Simulation summary

Crystal, Symmetry, Functional, Remark, net spin moment [Bohr magnetons per atom]
K2LiLuF6, Fm-3m, r²SCAN, -, 0.00
CaMg2F6, P-31m, HSE06, -, 0.00
Heusler ScPt2In, -, PBE, -, 0.00
LiLuGeO4, P2/c, r²SCAN, -, 0.00
LiMn2O3, Cmc21, r²SCAN, -, 0.00
AcCoO3, Pm-3m, r²SCAN, -, 0.40
TbAgIn, P63/mmc, r²SCAN, 4f moments left out, 0.00
Na4Mg(C2)(CN2)2, I4mm, r²SCAN, -, 0.00
Cs2Fe2O3F2, R32, r²SCAN, -, 0.00
ordered K0.75Li0.25NO3, R3, r2SCANh, -, 0.00
KNi4As3, P4/mmm, r²SCAN, -, 0.00
TlCuThSe3, Cmcm, HSE06, -, 0.00
Ti2Te2S, P-3m1, rev-vdW-DF2, -, 0.00
LiFeIn4O8, F-43m, r2SCAN+U, -, 0.00
CdBeBr4, P-42c, HSE06, -, 0.00
cubic perovskite CsYbF3, -, r2SCAN+rVV10, -, 0.00
delta-NiIn, Pm-3m, r²SCAN, -, 0.00
SbOCl5, R3, r2SCAN+D3, -, 0.00
W2MoO2Br11, P1, r2SCAN+rVV10, -, 0.00
CsYBeSe3, Cmcm, HSE06, -, 0.00
UNBr (uranium nitride bromide), Pmmn, r2SCAN+rVV10, -, 0.00
LiBaCl3, Ama2, BEEF-vdW, -, 0.00
TlTaS3, R3m, r²SCAN, -, 0.00
Y3RhAl5, R3m, r²SCAN, -, 0.00